DFT results

| Compound | Symmetry | Case | Theory | Remark | κ_lat at 300 K with the defect modeled as a pure force-constant perturbation [W/(m·K)] |
|---|---|---|---|---|---|
| 4H-carborundum | P6₃mc, No. 186 | substitutional erbium impurity at the silicon site, polytype 4H, cubic (k) Si site, charge state -1, N_def = 1E20 cm^-3, direction-averaged, carrier scattering of phonons omitted | PBEsol (partly with r2SCAN force constants) + T-matrix and Boltzmann transport | the same calculation in r2SCAN missed its lab check on dopants that give free carriers; the defect's scattering is probably a little low; from a small supercell, whose images affect the defect strongly | 195 |